Task: estimate the r²SCAN result for Hf$_2$ScN (space group P6$_3$/mmc) (uniaxial strain ∥ [11-20]: -2.4%).
Answer: atomic volume 17 Å3/atom

Task: estimate the sX-LDA result for TaAu$_2$ (space group P6/mmm).
Answer: density of states within about 0.2 eV of the Fermi energy 0.216 states/eV per atom and ⟨v$_F$⟩ 8.264 10⁵ m/s

Task: estimate the HSE06 result for Al$_4$P$_3$As (space group P-4m2).
Answer: calculated band gap 2.1 eV

Task: estimate the HSE06 result for aluminum orthovanadate (space group F-43m) (6 GPa).
Answer: atomic volume 20 Å3/atom

Q: What does PBEsol give for CsRbCl2 (space group P4/mmm)?
A: The atomic volume is 32 Å3/atom.

Task: estimate the r²SCAN result for Rb$_2$PtSe$_2$ (space group Immm) (+2.4% (100) biaxial strain).
Answer: longest Pt–neighbour distance in the first coordination sphere 2.498 Å and strain perpendicular to the (100) plane -0.730 %

Q: What does PBEsol+DMFT give for FePtP (space group P4/nmm)?
A: The largest screened d-shell local moment in the paramagnetic phase is 0.336 Bohr magnetons, the largest equal-time local magnetic moment of any d shell is 1.673 Bohr magnetons and the quasiparticle mass enhancement is 1.398.

Task: estimate the HSE06 result for InGaAl2Sb4 (space group P-4m2) (at 3 GPa).
Answer: calculated band gap 1.3 eV

Q: What does PBEsol give for CsLiS (space group R-3m)?
A: The C33 is 4.46 GPa, the C44 is 1.80 GPa, the ν$_H$ is 0.221, the polycrystalline longitudinal sound velocity is 1.872 km/s, the aggregate shear-wave velocity V$_S$ is 1.120 km/s and the θ$_D$ from the mean sound velocity is 118.4 K.

Q: What does LDA give for RbPbSbCl$_6$ (space group P312) (0.5 GPa)?
A: The calculated E$_g$ (direct) is 2.785 eV.

Task: estimate the PBEsol result for Zr$_2$AuGa (space group I4/mmm) (remark: without LO-TO splitting).
Answer: highest phonon wavenumber at q = 0 (without LO–TO splitting) 219 cm^-1

Q: What does r²SCAN give for LaRhF$_6$ (space group R-3) (remark: doubtful: it relaxed to a cell whose proportions differ from the given one's by over 8%)?
A: The calculated E$_g$ (direct) is 2.660 eV.

Q: What does MACE-MPA-0 (machine-learned potential) give for LaAg3AuIn (space group R3m)?
A: The B$_0$ is 72 GPa.

Q: What does r2SCAN+rVV10 give for YNiB$_2$ (space group Amm2) (uniaxial strain ∥ [100]: +1.5%)?
A: The atomic volume is 14 Å3/atom.

Task: estimate the HISS result for VRuCoSi$_3$ (space group R3m) (-1% (0001) biaxial strain).
Answer: calculated band gap 0.0 eV

Task: estimate the PET-OMat-S (machine-learned potential) result for CuHg$_2$GaSe$_4$ (space group I-4) (remark: without LO-TO splitting).
Answer: highest phonon wavenumber at q = 0 (without LO–TO splitting) 222 cm^-1